When the recoil ejection of Cl from the surface of pristine Mo(110) after an uptake of 4.8 Cl atoms nm⁻² (Cl recoil perpendicular to and away from the surface, site 0.01 Å below the outermost atom, 3 Cl–Mo surface bonds, cell area 0.84 nm², 0 K) is calculated with DFT (r2SCAN) (remark: this method missed its lab check on differences between elements' cohesive energies), the E_removal (neutral Cl to infinite separation, unrelaxed) is 4.49 eV.